Calculated properties

Task: estimate the DD-RSH-CAM, with the vacuum from r2SCAN result for the (01-15) facet of Ba2CaB6O12 in R-3, rhombohedral.
Answer: DD-RSH-CAM ionization potential of the most stable surface 9.18 eV and DD-RSH-CAM electron affinity -0.03 eV

Task: estimate the DD-RSH-CAM, as a correction to r2SCAN result for the (011) facet of Cs8Pb7SnO12 in Pm, monoclinic (remark: a learned potential puts a cut that couldn't be used 0.31 J/m² lower).
Answer: DD-RSH-CAM ionization potential of the most stable surface 4.62 eV and DD-RSH-CAM electron affinity 0.35 eV